{"formula": "LaAuZn2Ga", "sg": "I4mm, tetragonal", "xc": "r2SCAN", "ρ0λ along c [10⁻¹⁶ Ω m²]": 14.57}
{"formula": "corundum-type V2O3", "sg": "R-3c", "xc": "LDA", "remark": "doubtful: it includes the strain energy of another functional's geometry", "formation energy from the elements [eV/atom]": -2.56, "experiment": "formation enthalpy = -1238 kJ/mol (Al2O3 type)"}